Task: estimate the DFT (r2SCAN) result for BeS (P63mc).
Answer: largest longitudinal e 0.27 C/m², largest longitudinal d 1.6 pC/N, largest shear d 2.3 pC/N, size of hydrostatic d 0.0 pC/N, largest longitudinal g 24.5 mV m/N and largest thickness coupling k2 0.6 %

Task: estimate the r2SCAN with spin–orbit coupling result for holes in Zr3Pd4Bi2Sb2 (I-42m) (remark: The undoped crystal's own electrons and holes change the coefficient by 10 μV/K or more up to 10¹⁸ per cm³ at 600 K and up to 10¹⁹ at 900 K, and the second set's often at heavier doping and lower temperature too. Those values, of which some even have their sign reversed, hang on the gap, and on giving electrons and holes the same relaxation time. HSE06 gives these bands a gap of 0.78 eV).
Answer: highest power factor over relaxation time (with a coefficient of at least 100 microvolt per K, 300 K) 16 ×10¹⁰ W/(m K² s)

Task: estimate the DFT (r2SCAN) result for CaCu₂O₃ (Pmmn).
Answer: rms displacement at 298 K (O, a) 0.085 Å, rms displacement at 298 K (O, b) 0.094 Å and rms displacement at 298 K (O, c) 0.123 Å

Q: What does DFT (r2SCAN) give for ZrSi2-type HfSi₂?
A: The mean linear thermal expansion (1000 K) is 9.9 ppm/K and the mean linear thermal expansion (1300 K) is 10.0 ppm/K.

Task: estimate the r2SCAN with spin–orbit coupling result for hole carriers in In₂Se₃ (Imm2) (remark: The undoped crystal's own electrons and holes change the coefficient by 10 μV/K or more up to 10¹⁸ per cm³ at 600 K and up to 10¹⁹ at 900 K, and the second set's often at heavier doping and lower temperature too. Those values, of which some even have their sign reversed, hang on the gap, and on giving electrons and holes the same relaxation time. r2SCAN usually makes a gap too narrow. HSE06 gives these bands a gap of 1.14 eV).
Answer: Seebeck coefficient at 900 K (doping 1e+18 per cm³) -25 μV/K, Seebeck coefficient at 900 K (doping 1e+19 per cm³) 455 μV/K, Seebeck coefficient at 900 K (doping 1e+20 per cm³) 286 μV/K and Seebeck coefficient at 900 K (doping 1e+21 per cm³) 101 μV/K

Task: estimate the DFT (r2SCAN) result for GdY₃O₆ (C2) (at 300 K).
Answer: median free path (heat carriers) 140 nm, median speed (heat carriers) 3.1 km/s and median lifetime (heat carriers) 35 ps

Q: What does DFT (r2SCAN) give for Dy₂O₂(CN₂) (P-3m1) (remark: 4f levels left out)?
A: The energy above hull is 0.0 meV/atom and the density is 6.80 g/cm³.

Q: What does r2SCAN with spin–orbit coupling give for hole carriers in Sr₃Si₂P₄ (C2/c) (remark: The undoped crystal's own electrons and holes change the coefficient by 10 μV/K or more up to 10¹⁸ per cm³ at 900 K, and the second set's often at heavier doping and lower temperature too. Those values hang on the gap, and on giving electrons and holes the same relaxation time. r2SCAN usually makes a gap too narrow. HSE06 gives these bands a gap of 1.56 eV)?
A: The Seebeck coefficient at 300 K (doping 1e+18 per cm³) is 609 μV/K, the Seebeck coefficient at 300 K (doping 1e+19 per cm³) is 411 μV/K, the Seebeck coefficient at 300 K (doping 1e+20 per cm³) is 217 μV/K and the Seebeck coefficient at 300 K (doping 1e+21 per cm³) is 52 μV/K.

Task: estimate the DFT (r2SCAN) result for Sr₃UO₆ (P2₁/c) (remark: without LO-TO splitting).
Answer: highest zone-center phonon 710 cm-1

Task: estimate the r2SCAN with spin–orbit coupling result for Zn₂SnSiP₄ (I-4).
Answer: undoped carriers of each sign (900 K) 1e+16 per cm³

Q: What does r2SCAN+rVV10 give for RbAuI₃ (C2/m)?
A: The mean phonon frequency (Rb) is 51 cm-1, the mean phonon frequency (Au) is 84 cm-1 and the mean phonon frequency (I) is 74 cm-1.

Task: estimate the DFT (r2SCAN) result for Ba₃Y₂Cu₂PtO₁₀ (C2/m).
Answer: mean linear thermal expansion at 300 K 10.6 ppm/K, mean linear thermal expansion from 300 to 1000 K 11.7 ppm/K, fully quasi harmonic thermal expansion at 300 K 11.2 ppm/K, mean Gruneisen parameter at 300 K 1.49, thermal pressure at 300 K 3.5 MPa/K and zero point swelling 0.64 % of volume

Q: What does DFT (r2SCAN) give for AgAlSi₂O₆ (C2/c)?
A: The electron Frohlich coupling is 2.83, the electron polaron binding is 164 meV, the electron polaron mass is 1.1 m_e, the hole Frohlich coupling is 6.27 and the mean longitudinal polar phonon is 56 meV.

Q: What does HSE06 with spin–orbit coupling give for holes in ZrSe5 (Cmcm)?
A: The highest power factor over relaxation time (with a coefficient of at least 100 microvolt per K, 600 K) is 22 ×10¹⁰ W/(m K² s) and the highest power factor over relaxation time (with a coefficient of at least 100 microvolt per K, 900 K) is 30 ×10¹⁰ W/(m K² s).

Experimentally, CdF2 (Fm-3m) has a zone-centre LO phonon of 380 cm⁻¹ (fluorite, 298 K).
Q: What does DFT (r2SCAN) give for fluorite CdF₂?
A: The highest polar longitudinal frequency is 388 cm-1.

Q: What does DFT (r2SCAN) give for Mg2SnF6 (P-31m)?
A: The mean phonon frequency (Mg) is 350 cm-1, the mean phonon frequency (Sn) is 96 cm-1 and the mean phonon frequency (F) is 264 cm-1.

Task: estimate the HSE06 with spin–orbit coupling result for hole carriers in cubic Rb₂SnI₆.
Answer: Seebeck coefficient at 900 K (doping 1e+18 per cm³) -129 μV/K, Seebeck coefficient at 900 K (doping 1e+19 per cm³) 358 μV/K, Seebeck coefficient at 900 K (doping 1e+20 per cm³) 308 μV/K and Seebeck coefficient at 900 K (doping 1e+21 per cm³) 137 μV/K

Q: What does r2SCAN+U give for ZnMnSn₂O₆ (R3)?
A: The rms displacement along one axis at 298 K (Zn) is 0.085 Å, the rms displacement along one axis at 298 K (Mn) is 0.079 Å, the rms displacement along one axis at 298 K (Sn) is 0.064 Å and the rms displacement along one axis at 298 K (O) is 0.078 Å.

Task: estimate the DFT (r2SCAN) result for Nb4Co5Bi5 (I-4) (at 600 K).
Answer: lattice thermal conductivity 3.6 W/(m K), isotopically pure lattice thermal conductivity 3.6 W/(m K), lattice thermal conductivity in 100 nm grains 2.4 W/(m K), lattice thermal diffusivity 1.7 mm²/s, isochoric heat capacity 2.10 MJ/(m³ K) and heat capacity weighted anharmonic linewidth percent of frequency 1.3

Q: What does HSE06 with spin–orbit coupling give for hole carriers in CdZnSn₂As₄ (I-4)?
A: The highest power factor over relaxation time (with a coefficient of at least 100 microvolt per K, 300 K) is 5.6 ×10¹⁰ W/(m K² s) and the highest power factor over relaxation time (with a coefficient of at least 100 microvolt per K, 600 K) is 26 ×10¹⁰ W/(m K² s).

Q: What does DFT (r2SCAN) give for Ba₃GeO₅ (P4/ncc)?
A: The electron Frohlich coupling is 2.60, the electron polaron binding is 124 meV, the electron polaron mass is 0.74 m_e, the hole Frohlich coupling is 6.54 and the mean longitudinal polar phonon is 46 meV.

Q: What does r2SCAN with spin–orbit coupling give for free carriers (electrons) in CaCuTeF (P4/nmm)?
A: The Seebeck coefficient at 600 K (doping 1e+18 per cm³) is -773 μV/K, the Seebeck coefficient at 600 K (doping 1e+19 per cm³) is -575 μV/K, the Seebeck coefficient at 600 K (doping 1e+20 per cm³) is -378 μV/K and the Seebeck coefficient at 600 K (doping 1e+21 per cm³) is -191 μV/K.

Q: What does r2SCAN+U+rVV10 and HSE06 give for Mn₅TiO₁₂ (C2/m)?
A: The strongest infrared line is 464 cm-1, the strongest infrared line's intensity is 4440 km/mol, the total infrared intensity is 20761 km/mol and the highest polar longitudinal frequency is 728 cm-1.

Q: What does r2SCAN+rVV10 and r2SCAN give for Cd₄Te₃Se (R3m)?
A: The mean longitudinal polar phonon is 22 meV.